amorphous SiO2 after drying, with 1.4 free OH/nm² and exposed, strained Si centers, C atom (bonded to 2 C and N) of intact adsorbed aniline, surface concentration Γ = 0.69 nm⁻²; r²SCAN on r²SCAN+rVV10 geometries (remark: one small patch, and a learned potential made the glass; the surface is metastable, as it has a lower form); Bader charge of C (ground state): 0.19 e; Bader charge of C (with the core hole, counting its charge): -0.89 e; adsorbate's gain of Bader electrons with the core hole (which overstates the charge transfer): 0.10
Ru(0001), with a quarter layer of O in hcp hollows (2×2), C atom (bonded to 2 H and 2 C; one of 2 alike) of intact adsorbed BuOH, coverage 0.99 per nm²; r²SCAN on r²SCAN+rVV10 geometries (remark: the hole is probably overscreened in this small cell); Bader charge of C (with the core hole, counting its charge): -1.08 e; adsorbate's gain of Bader electrons with the core hole (which overstates the charge transfer): 0.21